Calculated properties

## Na$_2$VO$_6$P (P2$_1$/c, No. 14)
r2SCAN results
nearest neighbours (P–O): 1.50 Å
nearest neighbours (V–O): 1.62 Å
nearest neighbours (Na–O): 2.28 Å

## Nb$_5$ScC$_3$ (C2/m, No. 12)
r2SCAN results
nearest neighbours (Nb–C): 2.16 Å
nearest neighbours (Sc–C): 2.21 Å

## vacancy-ordered double perovskite potassium hexabromostannate (Fm$\bar{3}$m, No. 225)
r²SCAN+rVV10 results
nearest neighbours (Sn–Br): 2.61 Å
nearest neighbours (K–Br): 3.71 Å

## Mo$_4$V (R$\bar{3}$m, No. 166)
r2SCAN results
nearest neighbours (Mo–Mo): 2.68 Å
nearest neighbours (V–Mo): 2.70 Å

## MoTaLa$_2$N$_5$ (P2$_1$, No. 4)
r2SCAN results
nearest neighbours (Mo–N): 1.85 Å
nearest neighbours (Ta–N): 1.95 Å
nearest neighbours (La–N): 2.39 Å

## RuCr (P6$_3$/mmc, No. 194)
r2SCAN results
nearest neighbours (Cr–Cr): 2.19 Å
nearest neighbours (Cr–Ru): 2.44 Å
nearest neighbours (Ru–Ru): 2.76 Å

## ZnCu$_2$Ba (R3m, No. 160)
r2SCAN results
nearest neighbours (Cu–Cu): 2.49 Å
nearest neighbours (Cu–Zn): 2.51 Å
nearest neighbours (Ba–Cu): 3.17 Å

## Zn$_2$Ir$_2$RhMgY$_3$ (Amm2, No. 38)
r2SCAN results
nearest neighbours (Rh–Zn): 2.62 Å
nearest neighbours (Mg–Rh): 2.65 Å
nearest neighbours (Ir–Zn): 2.73 Å
nearest neighbours (Y–Rh): 2.77 Å
nearest neighbours (Y–Ir): 2.89 Å

## C$_{18}$H$_{22}$CoN$_4$O$_{16}$ (P$\bar{1}$, No. 2)
r²SCAN+rVV10 results
nearest neighbours (H–O): 0.99 Å
nearest neighbours (H–C): 1.08 Å
nearest neighbours (N–O): 1.22 Å
nearest neighbours (C–O): 1.25 Å
nearest neighbours (C–C): 1.38 Å
nearest neighbours (Co–O): 2.04 Å

## CaAg4Bi (F-43m)
r2SCAN results
nearest neighbours (Ag–Ag): 2.82 Å
nearest neighbours (Ca–Ag): 3.32 Å
nearest neighbours (Ag–Bi): 3.33 Å

## Cd$_2$Cu$_2$Sr$_3$P$_4$ (P$\bar{3}$m1, No. 164)
r2SCAN results
nearest neighbours (Cu–P): 2.44 Å
nearest neighbours (Cd–P): 2.58 Å
nearest neighbours (Sr–P): 3.08 Å

## Ga$_6$Fe$_6$Dy (Immm, No. 71)
r2SCAN results
nearest neighbours (Fe–Fe): 2.49 Å
nearest neighbours (Fe–Ga): 2.53 Å
nearest neighbours (Dy–Ga): 2.85 Å